DFT results

- Sc$_{3}$Ga$_{5}$ in Pnma, no. 62: r2SCAN+rVV10 elongation ratio of the Wulff shape 1.03, Wulff shape flatness 1.03, fraction of the Wulff shape covered by the predominant {hkl} family 23 %, weighted surface energy γ̄ (Wulff shape) 1.499 J/m2, formation energy E$_{f}$ of 5 nm NPs -0.464 eV/atom, sphericity of the Wulff shape 0.96
- In$_{4}$Sb$_{2}$S$_{9}$ in P2$_{1}$/m, no. 11: DD-RSH-CAM with spin-orbit coupling calculated electronic band gap 2.32 eV